Computed values

DFT (r2SCAN) gives rhombohedral K3Au3As2 (R-3m, #166) a magnetization M of 0.00 μ_B/atom.
DFT (PBE) gives Ca2MgTl3 (P4/mmm) a V/N of 28.0 A^3/atom.
HSE06+D3 gives tetragonal cadmium indium selenide (P-42m, #111) a magnetization M of 0.00 μ_B/atom.
hybrid DFT (HSE06) predicts that tetragonal KAuBr2 (I-42m, #121) has a computed band gap of 2.97 eV.